Calculated properties

With r²SCAN, we obtain for InAl3N3As (Cm) a formation enthalpy of -0.7 eV per atom.
Calculations on monoclinic MgInF₅ (C2/c) with RPA@r2SCAN yield a formation enthalpy of -3.1 eV per atom.
With GGA-PBEsol, we obtain for trigonal MgRh₂Zn₃Si₂ (P3m1) a formation enthalpy of -0.5 eV per atom.
With SCAN, we obtain for Hf4RuAlC2 (P-6m2) (remark: doubtful: it includes the strain energy of another functional's geometry) a formation enthalpy of -0.7 eV per atom.
Calculations on orthorhombic In₃B₂PAs₄ (Imm2) with r²SCAN yield a formation enthalpy of 0.0 eV per atom.
Calculations on Pb5S3SeTe (R3m) with r²SCAN yield a formation enthalpy of -0.6 eV per atom.
With r2SCAN-L, we obtain for cubic MgRhNiIn (F-43m) a formation enthalpy of -0.4 eV per atom.
With GGA-PBEsol, we obtain for tetragonal LiAgCrO₄ (I-4) a formation enthalpy of -1.6 eV per atom.
Calculations on Sr8AuN4 (R-3m) with LDA yield a formation enthalpy of -1.0 eV per atom.
With GGA-PBEsol, we obtain for hexagonal TaMnC (P-62m) a formation enthalpy of -0.3 eV per atom.
With PET-MAD-S 1.6 (machine-learned potential), we obtain for rhombohedral Y₅SeP₄ (R-3m) a formation enthalpy of -2.0 eV per atom.
With AM05, we obtain for monoclinic AgBiTe (C2/c) (remark: doubtful: it includes the strain energy of another functional's geometry) a formation enthalpy of 0.0 eV per atom.
With BEEF-vdW, we obtain for tetragonal EuNiPb₃ (I4mm) (remark: doubtful: it includes the strain energy of another functional's geometry) a formation enthalpy of -0.1 eV per atom.
With rev-vdW-DF2, we obtain for TiW2S8 (P-3m1) a formation enthalpy of -0.5 eV per atom.
With PET-OMat-S (machine-learned potential), we obtain for rhombohedral NbCo₃Si₄ (R3) a formation enthalpy of -0.3 eV per atom.
With MS2, we obtain for tetragonal Zr₂Sn (I4/mcm) (remark: doubtful: it includes the strain energy of another functional's geometry) a formation enthalpy of -0.6 eV per atom.
Calculations on trigonal In₄Al₂NAs₅ (P3m1) with PET-OMat-S (machine-learned potential) yield a formation enthalpy of -0.2 eV per atom.
Calculations on TaNi3 (Pm-3m) with HSE yield a formation enthalpy of -0.1 eV per atom.
Calculations on monoclinic InAlCl₆ (C2) with LDA yield a formation enthalpy of -1.5 eV per atom.
With r2SCAN+rVV10, we obtain for trigonal NbSnS₃Se (P3m1) a formation enthalpy of -0.8 eV per atom.
Calculations on tetragonal Hf₂Si₃C₅ (I-4m2) with rMS-RPBEl (remark: doubtful: it includes the strain energy of another functional's geometry) yield a formation enthalpy of -0.1 eV per atom.
With LDA, we obtain for orthorhombic In₅AlP₄Sb₂ (Pmm2) (remark: doubtful: it includes the strain energy of another functional's geometry) a formation enthalpy of -0.2 eV per atom.
With AM05, we obtain for Co4SiGe (Pmn21) (remark: doubtful: it includes the strain energy of another functional's geometry) a formation enthalpy of -0.4 eV per atom.
Calculations on tetragonal NiGa₂ (P4/mmm) with MACE-MPA-0 (machine-learned potential) yield a formation enthalpy of -0.3 eV per atom.